DFT results

At the r2SCAN meta-GGA level, Co3 Mn1 Y2 [C2/m, monoclinic] shows a ρ_calc of 6.95 g/cm^3, an atomization energy per atom of 4.37 eV atom⁻¹ and a total DOS at the Fermi energy of 0.57 per eV per atom.
According to r2SCAN+U+rVV10, Cl6 Cs2 Fe1 Na1 [R3m, rhombohedral] has a ρ_calc of 3.34 g/cm^3.
At the r2SCAN+U level, Ac2 Co1 O6 Sc1 [R-3, rhombohedral] (nonmagnetic calculation) shows a ρ_calc of 8.68 g/cm^3.
According to DFT (PBEsol), LiAlO2 [P41212] has a ρ_calc of 2.62 g/cm^3. As measured, it has a density of 2.55 g/cm³ (γ).